Computed values

An Al atom (in AlCl; bonded to Cl, and to 3 O of the surface) of the adsorbed product of the step O-H* + O-AlMeCl* → (O)2AlCl* + CH4 (earlier: AlMe2Cl monomer binds at O-H and loses Me as CH4) on hydroxylated α-Al2O3(0001), with 15.3 bridging OH per nm² (coverage 0.73 per nm²) was studied in HSE06 ΔSCF on r²SCAN+rVV10 geometries (remark: not checked against measurements; the product may have lower forms), where its Al 2p3/2 binding energy shift relative to Al bonded to 2 C and Cl in gas-phase AlMe2Cl equals -2.46 eV.

Within r²SCAN ΔSCF on r²SCAN+rVV10 geometries, a surface Al atom (bonded to 6 Ni and 4 Al, and to N of the adsorbate; 0.1 Å above the adsorbate-free surface's top heavy atom; one of 2 alike) beside intact adsorbed NH on bare NiAl(110) (coverage 1.08 per nm²) (remark: its lab check passed, but had no case like this) is found to have an Al 2p3/2 core-level shift with respect to the substrate line of 0.17 eV, an Al 2p3/2 CLS in the initial-state approximation, relative to the substrate peak of 0.21 eV and an Al 2p3/2 core-level shift from the substrate line (final-state part only) of -0.04 eV.

Within PBEsol ΔSCF on r²SCAN+rVV10 geometries, a surface Al atom (bonded to 6 Ru and 4 Al, and to Pt of the adsorbate; 0.2 Å below the adsorbate-free surface's top heavy atom; one of 2 alike) beside intact adsorbed Pt(MeCp)Me3 on bare RuAl(110) (coverage 1.00 per nm²) (remark: its lab check passed, but had no case like this; partly dissociated, with a bond stretched by over 18%; at best metastable, as a reacted form is lower) is found to have an Al 2p3/2 core-level shift with respect to the substrate line of 0.18 eV.

Within r²SCAN ΔSCF on r²SCAN+rVV10 geometries, an Al atom (in C4H10AlO4; bonded to O and C, and to 2 O of the surface) of the adsorbed product of the step O-AlMe(OiPr)* + O3 → O-Al(OiPr)(CH2-OOOH)* (earlier: AlMe2(OiPr) monomer binds at O-H and loses Me as CH4) on (101) surface of α-cristobalite SiO2 with a single-silanol density of 4.9 nm⁻² (surface concentration Γ = 0.61 nm⁻²) (remark: not checked against measurements; the product may have lower forms) is found to have a ΔEb(Al 2p3/2) relative to the Al site with bonds to O and 2 C in an isolated Me2Al(OiPr) molecule of 0.27 eV, an initial-state part of the Al 2p3/2 shift (relative to Al bonded to O and 2 C in gaseous AlMe2(OiPr)) of 0.93 eV and a final-state (screening) part of the Al 2p3/2 shift (relative to Al bonded to O and 2 C in gaseous AlMe2(OiPr)) of -0.66 eV.

A surface Al atom (bonded to F and 3 N; 1.7 Å below the surface's top heavy atom; one of 3 alike) of AlN(0001) with 3/4 ML of F (1 ML = one per top-layer Al atom) was studied in PBEsol ΔSCF on r²SCAN+rVV10 geometries (remark: its lab check passed, but had no case like this; the slab has an unscreened polarization field; the slab's own field lowers the top's lines by roughly 0.55 eV against the substrate's), where its Al 2p3/2 core-level shift with respect to the substrate line equals 0.01 eV.